DFT results

tetragonal Mn-Pt-Au compound MnPtAu2 (I4/mmm, no. 139) by PBE -> maximum local moment m_max 4.01 Bohr magnetons, saturation magnetization 0.78 T, unsigned degree of spin polarisation at E_F 0.0 %, ferromagnetic stabilization energy relative to the lowest competing magnetic order 46 meV per magnetic atom
tetragonal hafnium manganese cobalt boride (HfMnCo2B) (P4/mbm, no. 127) by r2SCAN -> maximum local moment m_max 3.43 Bohr magnetons, saturation magnetization 0.00 T, unsigned degree of spin polarisation at E_F 0.0 %, ferromagnetic stabilization energy relative to the lowest competing magnetic order -21 meV per magnetic atom
LaCrO4 (I41/amd) by r2SCAN -> maximum local moment m_max 0.73 Bohr magnetons, saturation magnetization 0.00 T, ferromagnetic stabilization energy relative to the lowest competing magnetic order -11 meV per magnetic atom
MgNiCo2O4 (C2/m) by r2SCAN+U -> maximum local moment m_max 2.60 Bohr magnetons, saturation magnetization 0.62 T, ferromagnetic stabilization energy relative to the lowest competing magnetic order -58 meV per magnetic atom